Compound; Symmetry; System; Method; Remark; Highest optical phonon frequency at Γ [cm^-1]
SnGeO4; Pmmm; +3% uniaxial strain along [100]; MACE-MPA-0 (machine-learned potential); without LO-TO splitting; 798
CaMgGe; F-43m; -; PBEsol+D3; without LO-TO splitting; 230
Sr2P2O7; C2/m; +2.25% shear strain between [001] and [010]; PBEsol; without LO-TO splitting; 1076
beta-Y2Si2O7; C2/m; +2% biaxial strain in the (001) plane; r2SCAN; without LO-TO splitting; 1053
NaAlI4; I-4; -; PBEsol; without LO-TO splitting; 334
Cd2Zn3Se2Te3; R3m; -; Stillinger-Weber (force field); without LO-TO splitting; 300
In4P2AsSb; P3m1; ε_biax = -3% in the (0001) plane; PBEsol; without LO-TO splitting; 322
HfIr2Ga; I4/mmm; (001) in-plane biaxial strain of -2.4%, no out-of-plane cell relaxation; PBEsol; without LO-TO splitting; 219
CsCdCuSe2; Cmme; -; PET-OMat-S (machine-learned potential); without LO-TO splitting; 297
ScTi2Al4; I4/mmm; -; PBEsol; without LO-TO splitting; 390
Pb3GeO4; I4mm; -; PBEsol; "doubtful: it relaxed to a cell whose proportions differ from the given one's by over 8%; without LO-TO splitting"; 495
spinel CdIn2O4; Fd-3m; uniaxially strained by -1% along [001]; PET-OMat-S (machine-learned potential); without LO-TO splitting; 564
Lu2Zr2S7; Fd-3m; -; PBEsol; without LO-TO splitting; 407
CuSiAsSe; R3m; -; SevenNet-0 (machine-learned potential); without LO-TO splitting; 384
BaSrZnTeO6; F-43m; -; PBEsol; without LO-TO splitting; 717
Cs2PoI6; I4/m; -; PBEsol; without LO-TO splitting; 140